DFT results

| Formula | Symmetry | System | Method | Result |
|---|---|---|---|---|
| NaLaFeO4 | P4/nmm | - | r2SCAN+U | density 5.19 g/cm^3; energy relative to competing phases 92 meV/atom; electronic density of states at the Fermi level N(EF) 0.25 per eV per atom |
| ZnAl2B2ON4 | P21, monoclinic | - | r2SCAN | density 3.28 g/cm^3; energy relative to competing phases 111 meV/atom; cohesive energy 5.75 eV atom⁻¹ |
| MgAl2TiO6 | P21, monoclinic | - | r2SCAN | density 3.73 g/cm^3; energy relative to competing phases 24 meV/atom; cohesive energy 6.31 eV atom⁻¹ |
| NiZrWN4 | P-1 | - | r2SCAN | density 7.63 g/cm^3; cohesive energy 6.07 eV atom⁻¹ |
| SrTaVO6 | P21/c, monoclinic | - | r2SCAN | density 5.52 g/cm^3; cohesive energy 6.55 eV atom⁻¹ |
| MgTi2CN2 | P-3m1, trigonal | - | r2SCAN | density 4.47 g/cm^3; energy relative to competing phases 38 meV/atom; cohesive energy 6.06 eV atom⁻¹; electronic density of states at the Fermi level N(EF) 0.09 per eV per atom |
| AgSc2O2(PO4) | C2/c, monoclinic | - | r2SCAN+rVV10 | density 4.53 g/cm^3; energy relative to competing phases 130 meV/atom; cohesive energy 6.04 eV atom⁻¹ |
| Ba2V3(PF6)F18 | R3m, rhombohedral | - | HSE06 | density 3.21 g/cm^3; energy relative to competing phases -7 meV/atom |
| SrRuO5 | P-1, triclinic | - | r2SCAN | density 3.91 g/cm^3; energy relative to competing phases 90 meV/atom; cohesive energy 4.65 eV atom⁻¹; electronic density of states at the Fermi level N(EF) 0.34 per eV per atom |
| ScZn2Ga | Cmcm | - | r2SCAN | density 6.19 g/cm^3; energy relative to competing phases 36 meV/atom; cohesive energy 2.89 eV atom⁻¹; electronic density of states at the Fermi level N(EF) 0.31 per eV per atom |
| NiVCl6 | R3, rhombohedral | - | r2SCAN+U | density 2.80 g/cm^3; energy relative to competing phases 18 meV/atom |
| Cu3WO5 | Pc, monoclinic | - | r2SCAN+U | density 7.14 g/cm^3; energy relative to competing phases 50 meV/atom |
| VCrGe2 | Cm | - | r2SCAN | density 6.56 g/cm^3; energy relative to competing phases 63 meV/atom; cohesive energy 4.09 eV atom⁻¹; electronic density of states at the Fermi level N(EF) 0.39 per eV per atom |
| BiCu2InTe4 | I-4, tetragonal | - | r2SCAN+rVV10 | density 6.32 g/cm^3; energy relative to competing phases 97 meV/atom; cohesive energy 3.10 eV atom⁻¹ |
| BiPt3O4 | Pm-3n | - | r2SCAN | density 13.64 g/cm^3; cohesive energy 4.29 eV atom⁻¹; electronic density of states at the Fermi level N(EF) 0.431 per eV per atom |
| MgMn4Te5 | I4/mmm | - | r2SCAN+rVV10 | density 5.19 g/cm^3; energy relative to competing phases 78 meV/atom; cohesive energy 3.40 eV atom⁻¹ |
| Cu3PdSbSe5 | P4mm | - | r2SCAN+rVV10 | density 6.90 g/cm^3; energy relative to competing phases 222 meV/atom; cohesive energy 3.36 eV atom⁻¹; electronic density of states at the Fermi level N(EF) 0.41 per eV per atom |
| MgNbSe3 | P-1, triclinic | - | r2SCAN+rVV10 | density 5.24 g/cm^3; energy relative to competing phases 176 meV/atom; cohesive energy 4.36 eV atom⁻¹; electronic density of states at the Fermi level N(EF) 0.10 per eV per atom |
| LaSc3InN5 | Cm | - | r2SCAN | density 5.77 g/cm^3; energy relative to competing phases 145 meV/atom; cohesive energy 5.72 eV atom⁻¹ |
| Sr2IrO5 | Pnma | - | r2SCAN | density 6.87 g/cm^3; energy relative to competing phases 2 meV/atom; cohesive energy 5.18 eV atom⁻¹ |
| InNbRuS5 | P1, triclinic | - | r2SCAN+rVV10 | density 4.64 g/cm^3; energy relative to competing phases 117 meV/atom; cohesive energy 4.77 eV atom⁻¹ |
| Ba3FeTiN4 | P4/nmm | - | r2SCAN | density 5.53 g/cm^3; energy relative to competing phases 99 meV/atom; cohesive energy 4.81 eV atom⁻¹; electronic density of states at the Fermi level N(EF) 0.23 per eV per atom |
| Fe10O13(OH)2Br2 | C2, monoclinic | - | r2SCAN+U+rVV10 | density 4.09 g/cm^3; energy relative to competing phases 58 meV/atom |
| Sr2InGaO5 | P21/c, monoclinic | - | r2SCAN | density 5.65 g/cm^3; cohesive energy 5.05 eV atom⁻¹ |
| Cu3CdSbS5 | C2221, orthorhombic | - | r2SCAN+rVV10 | density 4.79 g/cm^3; energy relative to competing phases 53 meV/atom; cohesive energy 3.56 eV atom⁻¹; electronic density of states at the Fermi level N(EF) 0.21 per eV per atom |
| Sr2LaTaO6 | P21, monoclinic | - | r2SCAN | density 6.56 g/cm^3; energy relative to competing phases -3 meV/atom; cohesive energy 6.63 eV atom⁻¹ |
| TiMo4Ga2 | P2/m, monoclinic | non-spin-polarized | r2SCAN | density 8.92 g/cm^3; cohesive energy 4.92 eV atom⁻¹; electronic density of states at the Fermi level N(EF) 0.601 per eV per atom |
| Si3P2H6 | I213, cubic | - | r2SCAN | density 1.04 g/cm^3; energy relative to competing phases 10 meV/atom; cohesive energy 3.23 eV atom⁻¹ |
| DyNiPtO4 | C2/c | - | r2SCAN+U | density 10.02 g/cm^3; energy relative to competing phases 112 meV/atom; electronic density of states at the Fermi level N(EF) 0.36 per eV per atom |
| W2CuSn | P3, trigonal | - | r2SCAN | density 11.97 g/cm^3; energy relative to competing phases 70 meV/atom; cohesive energy 5.70 eV atom⁻¹; electronic density of states at the Fermi level N(EF) 0.34 per eV per atom |
| Bi2MnO6 | P312 | - | r2SCAN | density 7.92 g/cm^3; energy relative to competing phases 51 meV/atom; cohesive energy 4.14 eV atom⁻¹ |
| IrV2O5 | Pm, monoclinic | - | r2SCAN+U | density 7.46 g/cm^3; energy relative to competing phases 77 meV/atom; electronic density of states at the Fermi level N(EF) 0.18 per eV per atom |